Calculations on monoclinic Ni-Ir-Zn compound NiIr2Zn (#12) with r²SCAN yield a cell volume per atom of 13.3 Å³ per atom.
Calculations on V4Co2Ir3 (C2/m) with r²SCAN yield a cell volume per atom of 13.0 Å³ per atom.
With r²SCAN, we obtain for orthorhombic Mn-Au-Zn compound MnAu2Zn8 (#71) a cell volume per atom of 15.1 Å³ per atom.
With r²SCAN, we obtain for orthorhombic lanthanum nickel copper silicide La3Ni2Cu2Si4 (#71) a cell volume per atom of 18.9 Å³ per atom.
With r²SCAN, we obtain for monoclinic CuP2O6 (#15) a cell volume per atom of 11.3 Å³ per atom.
Calculations on Cs2NaOs3O12 (R-3m) with r²SCAN yield a cell volume per atom of 16.1 Å³ per atom.
Calculations on orthorhombic Ba-Ag-Au-In compound BaAg2AuIn (#44) with r²SCAN yield a cell volume per atom of 25.4 Å³ per atom.
Calculations on tetragonal cesium iridium phosphide CsIrP (#129) with r²SCAN+rVV10 yield a cell volume per atom of 30.9 Å³ per atom.
Calculations on tetragonal yttrium palladium platinum silicide Y2Pd2Pt4Si (#139) with r²SCAN yield a cell volume per atom of 17.7 Å³ per atom.
Calculations on triclinic Fe2HCl6 (#2) with r²SCAN+U+rVV10 yield a cell volume per atom of 24.2 Å³ per atom.
Calculations on triclinic Cr-Ni-Rh compound CrNi4Rh (#2) with r²SCAN yield a cell volume per atom of 11.6 Å³ per atom.
With r²SCAN, we obtain for SrIrSn3 (I4mm) a cell volume per atom of 25.8 Å³ per atom.
With r²SCAN, we obtain for monoclinic Sc6Bi2SbSe3 (#12) a cell volume per atom of 23.3 Å³ per atom.
With r²SCAN+rVV10, we obtain for trigonal Ba2Cd2O2TeSe (#156) a cell volume per atom of 26.4 Å³ per atom.
Calculations on hexagonal CsAlPH (#186) with r²SCAN yield a cell volume per atom of 23.5 Å³ per atom.
With r²SCAN, we obtain for hexagonal Y-Sc compound Y5Sc4 (#193) a cell volume per atom of 29.1 Å³ per atom.